Task: estimate the r²SCAN result for GaBiAl$_2$O$_6$ (R3) (2 + 2 superlattice).
Answer: formation energy -2.4 eV per atom

Task: estimate the PET-OMat-S (machine-learned potential) result for Mg2HgAs2 (P3m1).
Answer: formation energy -0.3 eV per atom

Task: estimate the GGA-PBEsol result for PtMn$_2$Ni$_2$ (P4/m) (1 + 1 superlattice).
Answer: formation energy -0.1 eV per atom

Task: estimate the r²SCAN result for Hf$_2$Zr$_2$FeCoNi$_2$ (Amm2) (2 + 2 superlattice).
Answer: formation energy -0.3 eV per atom

Q: What does GGA-PBEsol give for Pt$_2$AgGa (P4/mmm)?
A: The formation energy is -0.4 eV per atom.

Task: estimate the LDA result for WCo (Pmma) (remark: doubtful: it includes the strain energy of another functional's geometry).
Answer: formation energy 0.0 eV per atom

Task: estimate the RPA@r2SCAN result for NbCd$_3$ (Pm-3m).
Answer: formation energy 0.1 eV per atom

Task: estimate the HSE result for KZrO$_3$ (C2/m).
Answer: formation energy -2.6 eV per atom

Task: estimate the r²SCAN result for Cu$_2$AlGaO$_4$ (P-6m2) (2 + 2 superlattice).
Answer: formation energy -1.9 eV per atom

Q: What does rSCAN give for Ta$_3$Ag (P4/mmm) (remark: doubtful: it includes the strain energy of another functional's geometry)?
A: The formation energy is 0.2 eV per atom.

Task: estimate the RPA@PBEsol result for L12 MnNi$_3$ (remark: doubtful: it includes the strain energy of another functional's geometry).
Answer: formation energy -0.1 eV per atom

Q: What does WC give for La$_2$CoPdGe$_4$Si$_2$ (P4mm) (1 + 1 superlattice) (remark: doubtful: it includes the strain energy of another functional's geometry)?
A: The formation energy is -0.7 eV per atom.

Task: estimate the SCAN+rVV10 result for a sheet of CaTlSCl.
Answer: formation energy -1.8 eV per atom

Task: estimate the HSE06+D3(BJ) result for HfTiTe4 (P2/m) (remark: doubtful: it includes the strain energy of another functional's geometry).
Answer: formation energy -0.9 eV per atom

Task: estimate the PET-OMat-S (machine-learned potential) result for W2IrRh (Pmma) (2 + 2 superlattice).
Answer: formation energy -0.2 eV per atom

Task: estimate the r²SCAN result for Mo$_2$SiP (P2$_1$/c) (2 + 2 superlattice).
Answer: formation energy -0.4 eV per atom